Simulation summary

According to r2SCAN+rVV10, C₁₄H₁₇N₃O₄S (space group P1̄) has a formation energy per atom of -0.23 eV/atom.
At the r²SCAN level, VFe₄Pd₅ (space group P4/mmm) shows a formation energy per atom of -0.13 eV/atom.
At the r2SCAN+rVV10 level, Li₂CaGeBr₆ (space group C2/c) shows a formation energy per atom of -1.52 eV/atom.
According to r²SCAN, antiperovskite Er₃InN has a formation energy per atom of -1.21 eV/atom.
According to r2SCAN+rVV10, C14H32MgN10O16 (space group P-1) has a formation energy per atom of -0.65 eV/atom.
At the r²SCAN level, LaSiF₇ (space group P2₁/m) shows a formation energy per atom of -3.90 eV/atom.
At the r2SCAN+rVV10 level, C₁₂H₁₇OP (space group P2₁) shows a formation energy per atom of -0.19 eV/atom.
At the r²SCAN level, BaZrF₆ (space group R3̄m) shows a formation energy per atom of -4.13 eV/atom.
According to r²SCAN, SrSiP2 (space group I-42d) has a formation energy per atom of -0.83 eV/atom.
According to r2SCAN+rVV10, RbPuI₆ (space group C2/m) has a formation energy per atom of -1.04 eV/atom.
According to r²SCAN, Zr₂TiRh₃ (space group Immm) has a formation energy per atom of -0.88 eV/atom.
According to r2SCAN+U, BaSr₂CoF₈ (space group P2/m) has a formation energy per atom of -3.69 eV/atom.
At the r²SCAN level, BaTa₂F₁₁ (space group Ibam) shows a formation energy per atom of -3.58 eV/atom.
According to r2SCAN+U, Na4CuPd3O8 (space group C2/m) has a formation energy per atom of -1.17 eV/atom.
At the r²SCAN level, ZrTiPt6 (space group P4/mmm) shows a formation energy per atom of -1.01 eV/atom.
At the r²SCAN level, Y₃Ir₇B₂ (space group R3̄m) shows a formation energy per atom of -0.80 eV/atom.
According to r²SCAN, ordered LaPd₂Sn₀.₅Si₁.₅ (space group P4̄m2) has a formation energy per atom of -0.89 eV/atom.
According to r²SCAN, YNiSiC (space group P4/nmm) has a formation energy per atom of -0.64 eV/atom.
At the r²SCAN level, Sr3Zn2In2 (space group C2/m) shows a formation energy per atom of -0.40 eV/atom.
At the r²SCAN level, PuPd₂Au₄ (space group I4/mmm) shows a formation energy per atom of -0.43 eV/atom.
At the r²SCAN level, Mg₂Pd₄Pt₃ (space group C2/m) shows a formation energy per atom of -0.46 eV/atom.
At the r²SCAN level, Rb3Nb(O2)4 (space group I-42m) shows a formation energy per atom of -1.53 eV/atom.
According to r2SCAN+U+rVV10, CsTlWCl₆ (space group P312) has a formation energy per atom of -1.34 eV/atom.
At the r2SCAN+rVV10 level, C4H4N6O4 (space group P21/c) shows a formation energy per atom of -0.17 eV/atom.
At the r²SCAN level, CaSc3Ru2 (space group P4/mmm) shows a formation energy per atom of -0.41 eV/atom.
According to r²SCAN, Hf₂ZrZn (space group P4/mmm) has a formation energy per atom of -0.11 eV/atom.
According to r2SCAN+rVV10, KCd₄AsP₂ (space group R3̄m) has a formation energy per atom of -0.31 eV/atom.
At the r²SCAN level, LiRa₂Fe₂N₃ (space group C2/c) shows a formation energy per atom of -0.54 eV/atom.
According to r²SCAN, LiAgInF₅ (space group C2/c) has a formation energy per atom of -2.48 eV/atom.
At the r²SCAN level, Ta₂WSi₆ (space group C222) shows a formation energy per atom of -0.38 eV/atom.
According to r²SCAN, Sc₂ZrZnN (space group P4/mmm) has a formation energy per atom of -1.05 eV/atom.
According to r²SCAN, Mg2TaNb3N6 (space group C2/m) has a formation energy per atom of -1.28 eV/atom.